DFT results

At the PBE+D3 level, the AlCuNCl (11-20) surface (P3m1) (9.7 Å thick film) shows an electron affinity (EA) of 3.6 eV.
At the r2SCAN level, the (11-20) surface of NaBiS2 (R-3m) (8.0 Å film) shows an electron affinity (EA) of 2.8 eV.
At the PBE level, a free-standing 2D crystal of CaHBr (P4/nmm) (3 monolayers) shows an electron affinity (EA) of 2.8 eV.
According to r2SCAN+D4, the LaOBiTe$_{2}$ (110) surface (P4/nmm) (8.5 Å thick film) has an electron affinity (EA) of 4.0 eV.